* AlGd3Ni8 in P6_3/mmc, #194: r2SCAN occupation n_3p per Al atom 2.3, occupied Al 3p band center relative to the Fermi level -3.02 eV
* Re4Si2Sm in P4_2/mnm, #136: r2SCAN L* 76, color coordinate a* 0.00, color parameter b* -4, chroma C* 4
* AlFe2Ge in Pm-3m, #221: r2SCAN magnetisation μ0M 0.21 T, spin polarization at EF -65 %
* Ca2MoF8 in C2/m: r2SCAN+U site-projected magnetic moment of Mo 1.15 μ_B